Simulation summary

HISS gives an O vacancy with added 2 H near the interface of SiO2 on the polar faces of GaN (0.7 Å into the amorphous SiO2 from interface 1, the Ga face, (0001), of GaN against SiO2) (remark: one site in one model; shallow levels aren't counted; the passivant doesn't stay bonded at the defect) a thermodynamically stable charge state for EF at the GaN valence band maximum of 4 e and a q(EF = E_CBM), GaN of 0.00 e.
HSE06 gives an interstitial H atom near the interface of Al2SiO5 with GaN(0001) (a-Al2SiO5 on N-face GaN(000-1), interface 2, 2.8 Å into the a-Al2SiO5, 1 O neighbours for q = +1, 1 Al for q = -1) (remark: one site in one model; shallow levels aren't counted; its depth differs with its charge) a thermodynamically stable charge state for EF at the GaN valence band maximum of 1 e and a q(EF = E_CBM), GaN of -1 e.
HISS gives near-interface V_N, Si3N4 on the polar faces of GaN (5.1 Å deep in a-Si3N4 on Ga-face GaN (0001), interface 1) (remark: one site in one model; shallow levels aren't counted; includes a wider rearrangement of the stack; its rebonding leaves an atom further out short of a bond) a thermodynamically stable charge state for EF at the GaN valence band maximum of 3 e.
TASK gives C on N's site with added H near the interface of Al2O3 on GaN(0001) (1.5 Å deep in GaN, interface 1, Ga-face (0001) GaN/Al2O3) (remark: one site in one model; shallow levels aren't counted; its depth differs with its charge) a thermodynamically stable charge state for EF at the GaN valence band maximum of 1 e and a q(EF = E_CBM), GaN of 0.00 e.
TASK gives an interfacial N-vacancy–F complex in the coherently strained Al0.25Ga0.75N/GaN(0001) heterostructure (1.6 Å into the Al0.25Ga0.75N from interface 2, the N face, (000-1), of GaN against Al0.25Ga0.75N) (remark: one site in one model; shallow levels aren't counted) a thermodynamically stable charge state for EF at the GaN valence band maximum of 2 e and a q(EF = E_CBM), GaN of 0.00 e.